DFT results

Formula  Symmetry  System  Functional  Remark  Result  expt.
Ca$_{8}$Y (001) surface  I4/mmm  5.4 Å film  DFT-HSE06  doubtful: it includes the strain energy of another functional's geometry  surface energy 0.5 J/m²  -
W$_{2}$Rh$_{3}$Co$_{3}$  P$\bar{6}$m2  neutral W-site vacancy (site 1 of 2), 24-atom cell  DFT-HSE06  -  density of states within about 0.4 eV of the Fermi level 0.411 states/eV per atom; spin polarisation near the Fermi level -9.89 %; net spin moment of the cell 16.81 μB; largest spin moment on one atom 2.102 μB  -
1T-HfTe2  P-3m1  Mg substituting for Hf, 11.1% Mg  r2SCAN+rVV10  -  lattice constant a 3.978 Å; lattice constant c 6.700 Å; mean distance from the doped site to its 6 nearest neighbours 2.927 Å; change in volume per atom -0.687 %  -
Cs$_{2}$In$_{2}$As$_{2}$O  C2/m  -  MS-PBEl  -  mean electron mass 0.19 electron masses  -
In$_{3}$GaPSb$_{3}$  R3m  P-site Se, 1 in 4  r2SCAN+SOC  -  density of states within about 0.4 eV of the Fermi level 0.123 states/eV per atom  -
K2FeC4O4  Fddd  Re substituting for Fe, 1 in 4  HISS  -  calculated widest gap near the Fermi level 2.137 eV; calculated gap between filled and empty levels 1.053 eV; net spin moment of the cell 1 μB; largest spin moment on one atom 0.043 μB  -
Ca$_{2}$MgCu$_{3}$As$_{4}$  P$\bar{4}$m2  Cu-site Zn (4-fold site), 1 in 12  r2SCAN+rVV10  doubtful: it includes the strain energy of another functional's geometry  substitution energy 0.1 eV  -
YScRh$_{2}$Te$_{2}$  P$\bar{4}$m2  -  DFT-HSE06  -  density 7.653 g/cm³; mean distance to the nearest neighbour 2.743 Å; mean distance from Sc to its 4 nearest neighbours 2.714 Å; mean distance from Y to its 4 nearest neighbours 2.801 Å  -
AlW$_{4}$  I4/m  -  DFT-HSE06  -  density of states within about 0.4 eV of the Fermi level 0.356 states/eV per atom  -
Cu$_{2}$HgGeSe$_{2}$Te$_{2}$ (110) surface  Fmm2  8.9 Å film  DFT-r2SCAN  -  mean distance to the nearest neighbour 2.452 Å; distance between the film's outermost nuclei 8.526 Å; shortest distance between two atoms 2.319 Å  -
paratellurite (TeO$_{2}$)  -  Te-site P, 1 in 8  DFT-r2SCAN  -  substitution energy -2.1 eV  -
Al8C3N4  R-3m  Cl substituting for N (site 2 of 2), 1 in 12  DFT-HSE06  -  substitution energy 5.3 eV  -
CsAgTeS$_{3}$ (001) surface  P2$_{1}$/c  4.1 Å film  DFT (LDA)  -  calculated band gap 0.6 eV  bulk CsAgTeS3 (β-KAgTeS3 type): band gap = 2.4 eV
Sn$_{6}$Te$_{4}$Se  C2  -  DFT-r2SCAN  -  density of states within about 0.4 eV of the Fermi level 0.370 states/eV per atom  -
YNi2Zn  Pmma  -  rVV10  -  density of states within about 0.4 eV of the Fermi level 0.710 states/eV per atom  -
AgInSe$_{2}$  R$\bar{3}$m  -  DFT-PBEsol  -  lattice constant a 3.939 Å; lattice constant c 19.36 Å  a = 3.947, c = 19.884 Å (α-NaFeO2 type, 300 K, high-pressure phase, metastable at 1 bar)
K2LiCrF6  Fm-3m  Ti substituting for Cr, 1 in 4  PBEsol+DMFT  -  largest lasting moment of a d shell in the paramagnet 2.929 μB; largest instantaneous moment of a d shell 3.009 μB  -
Mg$_{2}$HgZn$_{3}$S$_{6}$  Cm  Zn-site Sb (site 3 of 3), 1 in 9  GW (G₀W₀@HSE06)  -  calculated gap between filled and empty levels 1.549 eV  -
IrNi$_{2}$Pd$_{3}$  Amm2  -  optB88-vdW  doubtful: it includes the strain energy of another functional's geometry  energy of mixing from IrNi5 and IrPd5 in the Amm2 structure 31.61 meV/atom  -
V$_{3}$Ru$_{2}$  P4/mmm  -  DFT-HSE06  -  density of states within about 0.2 eV of the Fermi level 0.751 states/eV per atom  -
Rb2AgBiCl6  I4/m  (100) surface, 3.7 Å film  DFT-r2SCAN  -  ionization potential 5.5 eV  -
ScHf$_{2}$N$_{3}$ (11$\bar{2}$0) surface  P$\bar{3}$m1  9.5 Å film  DFT-r2SCAN  -  density of states within about 0.2 eV of the Fermi level 0.458 states/eV per atom  -
Hg$_{3}$Zn$_{2}$Se$_{2}$Te$_{3}$  Cm  -  Stillinger-Weber (force field)  -  bulk modulus 52 GPa  -
TaIr$_{2}$Cu  I4/mmm  Ir-site Ru, 1 in 16  DFT-PBEsol  -  density of states within about 0.4 eV of the Fermi level 0.623 states/eV per atom  -
Zr$_{4}$CoPt (101) surface  P4/mcc  8.3 Å film  MVS  -  work function 3.6 eV  -
Sc$_{6}$GeSe$_{2}$S$_{3}$ (010) surface  C2/m  5.6 Å film  DFT-HSE06  -  density of states within about 0.2 eV of the Fermi level 0.310 states/eV per atom  -
NiAu2Sn4  C2/m  (001) surface, 11.5 Å film  HSE12s  -  calculated band gap 0.0 eV  -
ZnAg2SiS4  Fmm2  -  HLE17  doubtful  hole mass (harmonic mean over directions) 1.302 m_e  -
Zr$_{3}$NbPd$_{2}$  -  film with its surfaces parallel to the (110) planes, about 10 Å thick ({110} on the underlying cubic axes), with Ni for the outermost Pd  DFT-HSE06  -  work function 3.8 eV  -
Ta$_{4}$Co$_{3}$  P6/mmm  neutral B interstitial defect, 28-atom cell, Co-rich  SevenNet-0 (machine-learned potential)  -  defect formation energy -0.4 eV  -
Ba₂ScRuO₆  Fm3̄m  neutral barium self-interstitial, supercell of 30 atoms  DFT-r2SCAN  not the ground state  largest shift of a host atom 0.618 Å  -
Ni$_{5}$Si  P$\bar{6}$2m  Ni-site Mn (next to 9 Ni and 3 Si), 1 in 30  DFT-r2SCAN  doubtful  net spin moment of the cell 13.7 μB  -